Simulation summary

r2SCAN meta-GGA run on LaY4Cd (P4/mmm, no. 123) finished: density of states within about 0.2 eV of the Fermi level = 1.362 states/eV per atom, Drude plasma energy (mean over directions) = 2.672 eV, Drude plasma energy (in the basal plane) = 2.929 eV, Drude plasma energy (along c) = 2.062 eV, resistivity times mean free path, ρλ (mean over directions) = 19.22 10⁻¹⁶ Ω m², resistivity times mean free path, ρλ (in the basal plane) = 16.62 10⁻¹⁶ Ω m²
optPBE-vdW run on Ta3RuCN3 (Pm, no. 6) finished: density of states within about 0.2 eV of the Fermi level = 0.225 states/eV per atom
r2SCAN+D3(BJ) run on WRu3Si4 (R3, no. 146), in the WRu3Ge4 lattice finished: density of states within about 0.2 eV of the Fermi level = 0.594 states/eV per atom
rMS-RPBEl run on TiNbSnC (P-6m2) finished: density of states within about 0.2 eV of the Fermi level = 0.579 states/eV per atom